Within r2SCAN+rVV10, the ligand transfer F* + Ga(NMe2)3 → NMe2* + GaF(NMe2)2, which hands NMe2 to a top Zr atom (originally bonded to 5 F and 3 O) on fluorinated monoclinic ZrO2(-111), with 18.0 F per nm² (1.33 nm² cell) (remark: the starting site has a lower form; the surface is metastable, as it has a lower form) is found to have a N-Zr separation at the saddle point (bond formed in the reaction) of 2.05 angstrom, a Ga-F separation at the saddle point (bond formed in the reaction) of 1.89 angstrom, an interatomic Ga-N distance in the activated complex (bond cleaved by the reaction) of 2.83 angstrom, an interatomic F-Zr distance in the activated complex (bond cleaved by the reaction) of 2.11 angstrom and a lower bound on the magnitude of the transition-state imaginary frequency of 67 cm-1.